Simulation summary

Calculations on the NiSi(010) surface step CH₃C(ad) → CH₂C(ad) + H(ad) (Ni/Si-terminated, cell edges b < a < c) with r²SCAN+rVV10//rev-vdW-DF2 (remark: the same calculation in rev-vdW-DF2 missed its lab check) yield an activation energy (E_a) relative to the adsorbed reactant state of 0.55 eV. Calculations on the reaction SiHCl3(g) → SiCl3* + H* (dissociative adsorption) at facing atoms of two dimer rows (bare Si and bare Si) on clean Si(001)-(2×1) surface (2.36 nm² supercell) with HSE06-D3(BJ)//r²SCAN+rVV10 (remark: a bare dimer is flat rather than buckled in some state; its k-points omit Γ, so the gap may be too wide) yield a computed HOMO–LUMO gap of the thin slab before reaction (including surface states) of 0.94 eV, a pre-reaction HOMO level of the slab relative to E_vac of -5.49 eV, a slab LUMO energy relative to vacuum before the reaction step of -4.55 eV, a computed thin-slab E_g at the TS including surface states of 0.69 eV and a computed HOMO–LUMO gap of the thin slab with adsorbed reaction products (including surface states) of 0.89 eV. With RPBE//r²SCAN+rVV10, we obtain for the reaction AsH2C(CH3)3(g) + Cl* → AsHC(CH3)3* + HCl(g) (exchange with a surface group; the molecule's H atom bonds to the surface group's Cl atom, and the rest of the molecule stays on the surface) at a surface In atom on otherwise clean InP(110) surface (H adsorbed on a neighbouring P atom, 1.47 nm² slab cell) (remark: not checked against measurements; no saddle was found) an energy barrier measured from the adsorbed state of 1.19 eV. With rev-vdW-DF2, we obtain for the surface reaction *HCl → *Cl + *H on the Ru(0001) surface already carrying 6.9 chlorine atoms per nm² (surface cell area 1.02 nm²) (remark: this method missed its lab check on clean surfaces' barriers; an adsorbed state may be short-lived; the saddle is mainly another motion than the bond's breaking) an activation energy (E_a) relative to the adsorbed reactant state of 0.25 eV. With optB86b-vdW, we obtain for a 4-layer stack of InSe in AbbA BaaB AbbA BaaB stacking (sites lettered from the bottom, anions in capitals) (remark: not checked against measurements; sensitive to the choice of valence shells) an interlayer binding energy E_b per interface of 18.50 meV/Å^2. With HSE06 hybrid DFT, we obtain for N on O's site with added H near the interface of amorphous Al2O3 on amorphous In3GaZn2O8 (0.1 Å into the amorphous In3GaZn2O8 from interface 1) (remark: one site in one model) a net magnetic moment (spin only) in charge state 0 of 0.00 Bohr magnetons. Calculations on the reaction N-Ta(NtBu)(NEt2)2* + NH2 → N-Ta(NtBu)(NEt2)(NEtCHMe)* + NH3 (hydrogen abstraction by a radical; following N-H* + Ta(NtBu)(NEt2)3 → N-Ta(NtBu)(NEt2)2* + HNEt2; the grafted Ta is bonded to one N of the surface) on TaN(0001) (θ phase), NH-terminated with every next-layer N site filled by NH (0.89 nm² surface cell) with r²SCAN+rVV10 (remark: not checked against measurements; its electronic state is in doubt) yield an E_des of the gaseous product of 0.20 eV. Calculations on vacancy-assisted Ag migration in TaB₂ (tantalum diboride) (P6/mmm) (substituting for Ta, as a complex with a vacant Ta site) with HSE06 on r²SCAN geometries (remark: not checked against measurements; an upper bound; a hybrid on so coarse a k-mesh is unreliable in a metal; activation energies built on it missed their lab check) yield a migration energy in the (001) plane of 5.89 eV. Calculations on a Li atom occupying a Ga lattice site neighboring a S atom occupying an O lattice site in β-gallium oxide (0 charge state, on the gallium site coordinated by 4 O at 1.84 to 1.87 Å and the oxygen site coordinated by 3 Ga at 1.84 to 1.94 Å) with r2SCAN meta-GGA yield an atoms-in-molecules (AIM) charge of one gallium atom 3.8 Å from the defect's center of 1.88 e, an atoms-in-molecules (AIM) charge of one oxygen atom 4.3 Å from the defect's center of -1.31 e and an atoms-in-molecules (AIM) charge of one oxygen atom 4.4 Å from the defect's center of -1.29 e. With r²SCAN on r²SCAN+rVV10 geometries, we obtain for a surface Hf atom (bonded to 6 O and H; 1.6 Å below the adsorbate-free surface's top heavy atom) beside the adsorbed product of the step O-SiH2(NHtBu)* + H2O → O-SiH2(OH)* + tBuNH2 (earlier: SiH2(NHtBu)2 binds at O-H and loses NHtBu as tBuNH2) on hydroxylated m-HfO₂(1̄11) slab with 2.3 singly coordinated and 2.3 bridge-bonded OH groups per nm² of surface (adsorbate coverage of 0.76 per nm²) (remark: the product may have lower forms) a ground-state Bader charge of Hf of 2.61 e and a Hf Bader charge (core-hole state, incl. hole charge) of 2.73 e. Calculations on an As atom occupying an Al lattice site in sapphire (alumina) (M_tot = 1 μ_B at q = +1, M_tot = 0 μ_B at q = 0) with DD-r²SCAN (remark: one charge is never the lowest (negative U); such values missed their lab check) yield an emission FWHM at 0 K for electron capture in charge state +1 of 0.90 eV and an emission FWHM at 0 K for hole capture in charge state 0 of 0.77 eV. Calculations on an N atom (in C6H18N3Zr; bonded to 2 C and Zr, and to Ge of the surface) of the adsorbed product of the step Zr(NMe2)4 → Zr(NMe2)3* + NMe2* on clean Ge(100)-p(2×2) surface with asymmetric dimers (adsorbate coverage of 0.78 per nm²) with r²SCAN ΔSCF on r²SCAN+rVV10 geometries (remark: not checked against measurements; the product may have lower forms) yield a ΔBE(N 1s) relative to N bound to 2 C and Zr in Zr(NMe2)4(g) of 1.12 eV, an initial-state ΔBE of N 1s (reference: N bonded to 2 C and Zr in Zr(NMe2)4 vapor) of 2.93 eV and a final-state (screening) part of the N 1s shift relative to N bonded to 2 C and Zr in gaseous Zr(NMe2)4 of -1.81 eV. Calculations on a Ca atom occupying a Ga lattice site neighboring a Mn atom occupying a Ga lattice site in GaN (gallium nitride) (charge 0, spin 3/2, about Cs symmetry, nucleus: Mn with 4 N at 1.77 to 1.93 Å, part of the defect and with the most spin) with r²SCAN on HSE06 geometries yield an atomic spin population (Voronoi partitioning) of 2.839 electrons. With LAK on r²SCAN geometries, we obtain for an O atom (bonded to 2 Ga and 1 Zn; 2.77 Å from the defect) at interstitial H (charge -1; as H on metal; nearest metals Zn at 1.7 Å, Zn at 1.7 Å, Ga at 2.6 Å, Ga at 3.0 Å and Zn at 3.4 Å) in amorphous Ga-Zn oxide (Ga:Zn = 1:1) (remark: such values missed their lab check; a learned potential made the glass; the structure isn't a minimum in HSE06; usually not the lowest form at this charge) an oxygen-17 quadrupolar coupling C_Q of 4.81 MHz. Calculations on an O vacancy holding one H (charge 0; with one electron trapped on metals) in amorphous 1:1:2 indium-gallium-zinc oxide with HSE06 on r²SCAN geometries (remark: not checked against measurements; a learned potential made the glass; such forms are almost never the stable ones; some sites may ionize in a larger cell; some sites have a separate and much higher structure than the next lower charge's) yield a σ of the entire EPR pattern (In, Ga and H hfs), avg. of 22 sites of 297.5 mT, a σ of the entire EPR pattern (In, Ga and H hfs), min of 22 sites of 19.4 mT, a highest root-mean-square width of the overall ESR hyperfine envelope from In, Ga and H nuclei among 22 sites of 663.7 mT and a standard deviation (1σ) across 22 sites of the overall rms ESR linewidth from In, Ga and H hyperfine coupling of 217.4 mT. Calculations on an In atom (bonded to 5 O; to 6 O without the defect; 2.49 Å from the defect) at an O vacancy with one H 3.7 Å away (charge +1; as H on metal; the missing O was bonded to 3 In and 2 Zn; the metals nearest to the vacant site are Zn at 2.2 Å, In at 2.2 Å, In at 2.3 Å, In at 2.5 Å and Zn at 2.5 Å) in amorphous 2:1:3 indium-gallium-zinc oxide with HSE06 on r²SCAN geometries (remark: such values missed their lab check, which had only other elements; a learned potential made the glass) yield an indium-115 quadrupolar coupling C_Q of -234 MHz. With r²SCAN with semicore states, we obtain for the 84 O atoms in amorphous 1:3:6 indium-gallium-zinc oxide (defect-free quenched configuration #5) (remark: such values missed their lab check; a learned potential made the glass) a mean abs(C_Q) of O-17 over all sites of 3.36 MHz, an average magnitude of C_Q(¹⁷O) for the 32 O atoms bonded to 3 metals of 4.60 MHz and an average magnitude of C_Q(¹⁷O) for the 51 O atoms bonded to 4 metals of 2.63 MHz. With ωB97X-D3(BJ), we obtain for the first-order saddle point on the gas-phase ligand-exchange pathway from Si(CH₂CH₃)₂(CH₃)₂ + Zn(C₂H₅)₂ to Si(CH₂CH₃)₃(CH₃) + Zn(C₂H₅)(CH₃) (singlet PES) an interatomic distance R(Zn-C) of the incipient bond of 2.09 angstrom and a forming-bond Zn-C Mayer BO of 0.64. With PBEsol on r²SCAN geometries, we obtain for the recoil ejection of OH from the surface of hydroxylated wurtzite ZnO(0001), with 5.6 bridging OH per nm² (outward momentum normal to the surface imparted to the entire OH moiety, attached via 3 O–Zn bonds with its O lying 0.96 Å beneath the topmost atom, 1.08 nm² simulation cell, 0 K) (remark: not checked against measurements; not converged with the k-mesh) a neutral OH removal energy at frozen geometry of 4.23 eV. With HSE06 on r²SCAN geometries, we obtain for an O atom (bonded to 3 In and 1 Ga; 2.26 Å from the defect) at interstitial H (charge -1; as a hydroxyl; nearest metals In at 2.4 Å, Ga at 2.6 Å, In at 2.6 Å, In at 2.7 Å and In at 2.8 Å) in indium gallium oxide (amorphous, 3 In per 1 Ga) (remark: such values missed their lab check; a learned potential made the glass; it may ionize in a larger cell; metals trap two of the electrons, and in HSE06 such forms are almost never as stable as charge +1) an oxygen-17 quadrupolar coupling C_Q of -1.47 MHz. With HISS, we obtain for interstitial O in amorphous In-Ga-Zn-O with an In:Ga:Zn atomic ratio of 2:3:1 (site-averaged) (remark: a learned potential made the glass; not checked against measurements; it may sooner change its charge at some sites; a lower hop is often missed) a lowest single-hop barrier (charge -2, the spare oxide ion moves on) of 0.91 eV. With r²SCAN+rVV10//rev-vdW-DF2, we obtain for the reaction CoCp(CO)2* → CoCp(CO)* + CO* on Si-terminated CoSi2(111) precovered with 3.4 (Cp) per nm² (1.49 nm² cell) (remark: the same calculation in rev-vdW-DF2 missed its lab check on clean surfaces' barriers; the barrier may be far too high, as the path may not begin at the reactant's lowest pose; the layer rearranges into a higher form than its reference, and a lower one may exist; the search may have missed a lower arrangement of the layer) an activation energy (E_a) relative to the adsorbed reactant state of 1.04 eV and a transition-state energy relative to the gas-phase reactant of 0.27 eV. Calculations on an O atom (bonded to 3 In and 1 Zn; 2.88 Å from the defect) at an O vacancy holding one H (charge -1; as H on metal; the missing O was bonded to 4 In; nearest metals In at 1.7 Å, In at 1.9 Å, In at 2.6 Å, In at 2.6 Å and In at 4.0 Å) in amorphous 10:1:1 indium-gallium-zinc oxide with r2SCAN meta-GGA (remark: not checked against measurements; a learned potential made the glass; it may ionize in a larger cell; metals trap two of the electrons, and in HSE06 such forms are almost never as stable as charge +1; without the cell's charged background, about 0.2 eV higher per unit of positive charge; with the core hole its sign may differ) yield an initial-state oxygen 1s core-electron binding energy minus its mean value in the film without defects of 0.21 eV and an initial-state contribution to the O 1s binding energy shift, referenced to the same atom with no defect present of -0.09 eV. With HSE06 on r²SCAN geometries, we obtain for a Ga atom (bonded to 5 O; 2.48 Å from the defect) at an O vacancy (charge +2; the missing O was bonded to 3 Ga; nearest metals Ga at 1.8 Å, Ga at 2.0 Å, Ga at 2.3 Å, Ga at 2.5 Å and Ga at 3.2 Å) in indium gallium oxide (amorphous, 1 In per 5 Ga) (remark: such values missed their lab check; a learned potential made the glass; includes a lasting rearrangement of the glass) a gallium-71 quadrupolar coupling C_Q of 22.9 MHz.